Computed values

With r2SCAN meta-GGA, we obtain for Ca2RuNbO7 (Ima2) a maximum altermagnetic splitting ΔE_max of 0.27 eV, an average altermagnetic spin splitting of 0.044 eV and an energy of the lowest non-altermagnetic order relative to the lowest altermagnetic order of 4.9 meV per magnetic atom.

With r2SCAN+U, we obtain for CeAgCl6 (P21/c) a maximum altermagnetic splitting ΔE_max of 0.08 eV, an average altermagnetic spin splitting of 0.014 eV and an energy of the lowest non-altermagnetic order relative to the lowest altermagnetic order of 1.1 meV per magnetic atom.

With r2SCAN meta-GGA, we obtain for CrVO(PO4) (C2/c) a maximum altermagnetic splitting ΔE_max of 0.47 eV, an average altermagnetic spin splitting of 0.083 eV and an energy of the lowest non-altermagnetic order relative to the lowest altermagnetic order of 6.3 meV per magnetic atom.

Calculations on Ni2MoO5 (I41/amd) with r2SCAN meta-GGA yield a maximum altermagnetic splitting ΔE_max of 0.29 eV, an average altermagnetic spin splitting of 0.063 eV and an energy of the lowest non-altermagnetic order relative to the lowest altermagnetic order of 15.7 meV per magnetic atom.